DFT results

Task: estimate the RPBE//r²SCAN+rVV10 result for the reaction NH3(g) + CH3* → NH2* + CH4(g) (exchange with a surface group; the molecule's H atom bonds to the surface group's C atom, and the rest of the molecule stays on the surface) at a surface Ga atom on otherwise H-terminated GaN(0001) under −1.5% in-plane strain (θ(H) = 3/4, H adsorbed on a neighbouring Ga atom, in-plane cell area 1.02 nm²) (remark: not checked against measurements).
Answer: binding energy before reaction (negative if bound) -1.13 eV, energy of the separated products relative to the separated reactants -0.67 eV and E_rxn with the gaseous product still adsorbed, relative to the separated reactants -0.01 eV

Task: estimate the DFT (r2SCAN) result for wurtzite Al0.75Sc0.25N with Ca on 8.33% of the cation sites and Hf on 8.33% of the cation sites (stress-free, one quasi-random Al28Sc12Hf4Ca4N48 cell, uniform polarization reversal through the layered hexagonal structure) (remark: not checked against measurements).
Answer: polarization switching barrier 89.7 meV per formula unit, energy of the switched state relative to the initial state, with the dopant sites unchanged 10.0 meV per formula unit and Ps along c (ΔP/2) 102.9 μC/cm²

Task: estimate the r²SCAN+rVV10 on rev-vdW-DF2 geometries result for an ordered monolayer of the aminosilane C12H29NSi (O-H* + R-SiMe2(NMe2) → O-SiMe2R* + HNMe2, R = octyl) on hydroxylated m-HfO₂(1̄11) surface, 2.3 terminal OH groups and 2.3 bridging OH groups per nm² (2.29 molecules per square nanometre, with 1 in the computational cell) (remark: this kind of calculation missed its lab check; such changes were mostly too negative).
Answer: vacuum level shift ΔE_vac on coating, excluding band bending -0.34 eV

Task: estimate the HSE06 on r²SCAN geometries result for an O atom (bonded to 1 Ga and 3 Zn at 1.85 to 2.13 Å) in amorphous gallium zinc oxide with an atomic Ga:Zn ratio of 1:2 (defect-free, melt-quenched sample 5) (remark: such values missed their lab check; a learned potential made the glass; the sign means little, as η is near 1).
Answer: oxygen-17 quadrupolar coupling C_Q 2.82 MHz

Q: What does hybrid DFT (HSE06) give for the point defect Rh_Si in Si₂CN₄ (Aea2, no. 41) (remark: less sure for a partly filled d or f shell; the carriers may be the host's own; a charge may not be stable; the host's gap may be too narrow)?
A: The ε(-2/-4) − Ev is 5.27 eV and the Ec − ε(-2/-4) is 0.51 eV.

Q: What does DFT (r2SCAN) give for V_O with added N near the a-SiO₂/a-InGaZnO₄ interface (5.6 angstroms inside the SiO₂ (amorphous) from interface 1) (remark: one site in one model; one charge is only metastable; the same calculation in HSE06 missed its lab check)?
A: The (0/-1) charge transition level above the VBM of amorphous InGaZnO₄ is 1.96 eV.

Q: What does LDA on r²SCAN+rVV10 geometries give for a ferroelectric o-phase (Pca21) Hf₀.₅Zr₀.₅O₂ (111) layer between two grounded Ru (0001) contacts (6 cation planes thick, ordered alloy, hcp Ru strained to fit the film, abrupt single-domain model, polarization counted from cubic fluorite, with Hf in place of all the outermost cations at its top interface) (remark: not checked against measurements)?
A: The ΔΦBn (mean of top and bottom interfaces, up minus down polarization) is -0.02 eV and the ΔE (Pup state minus P_down state) is -0.01 J/m2.

Task: estimate the r²SCAN on HSE06 geometries result for the O_As-Hᵢ complex in GaAs (charge +1, spin 1/2, about Cs symmetry, nucleus: As with 4 Ga at 2.45 Å, 6.09 Å from the atom with the most spin, mean of 2 alike) (remark: this charge is never the stable one; the sign means little, as η is near 1).
Answer: quadrupole coupling constant e²qQ/h of ⁷⁵As -3.65 MHz